crystal	symmetry	theory	remark	ΔEf [eV/atom]
Mn4CoIr7Al4 intermetallic	No. 215	GGA-PBEsol	-	-0.52
Cd3Mg3SSe5	No. 156	SCAN	doubtful: it includes the strain energy of another functional's geometry	-1.10
Al2AuS3I	No. 8	PET-OMat-S (machine-learned potential)	-	-0.74
indium tin lead telluride In4Sn3PbTe4	No. 6	BEEF-vdW	doubtful: it includes the strain energy of another functional's geometry	-0.14
Mg3Cu4Sn	I4/mmm	PET-OMat-S (machine-learned potential)	-	-0.09
hafnium tin platinum telluride HfSnPtTe6	No. 8	LDA	doubtful: it includes the strain energy of another functional's geometry	-0.31
C6H12N3OP	R3m	LDA	doubtful: it includes the strain energy of another functional's geometry	-0.30
BaSi7P10	No. 1	PET-MAD-S 1.6+D3(BJ) (machine-learned potential)	-	-0.37
Ti2Mg3Al3 intermetallic	No. 47	GGA-PBEsol	-	-0.16
ZrPt6Ag intermetallic	No. 123	r²SCAN	-	-0.59
barium bismuth aluminum oxide BaBi2Al2O7	No. 155	TPSS	doubtful: it includes the strain energy of another functional's geometry	-2.30
RhCo2Pt2Al5 intermetallic	No. 123	r²SCAN	-	-0.84
LaBaS2Br	No. 129	r²SCAN	-	-2.29
hafnium titanium cobalt silicide HfTiCoSi2	No. 119	LDA	-	-0.31
K2SrPbI6	Fm-3m	HSE	-	-1.40
CrNiAl2 intermetallic	No. 123	LDA	doubtful: it includes the strain energy of another functional's geometry	-0.27
V2ZnO	Cmcm	HSE	-	-0.99
VIr3	I4/mmm	PET-OMat-S (machine-learned potential)	-	-0.41
Fe2In3 intermetallic	No. 164	r²SCAN	-	0.12
CsErS2	R-3m	GGA-PBEsol	-	-1.79
gold indium tin antimonide Au4In3Sn2Sb	No. 156	LDA	doubtful: it includes the strain energy of another functional's geometry	-0.20
calcium cobalt silicide CaCo2Si2	No. 139	GGA-PBEsol	-	-0.68
TiNbRh2Cu intermetallic	No. 40	MACE-MPA-0 (machine-learned potential)	-	-0.34
CaAu4In2	I4/mmm	WC	doubtful: it includes the strain energy of another functional's geometry	-0.42
indium aluminum chloride InAlCl6	No. 5	r²SCAN	doubtful: it includes the strain energy of another functional's geometry	-1.57
Co6Cu2FeNi intermetallic	No. 38	GGA-PBEsol	-	0.05
Al2InP2As	No. 44	r²SCAN	-	-0.58
CoPTe	No. 198	WC	-	-0.39
cubic lead scandium niobate	No. 225	MS2	doubtful: it includes the strain energy of another functional's geometry	-2.31
Cs2GeCl5Br	I4mm	GGA-PBEsol	-	-1.48
LuYMg6 intermetallic	No. 123	r²SCAN	-	-0.05
Ga2InZn3Rh8Ti2	No. 139	r²SCAN	-	-0.74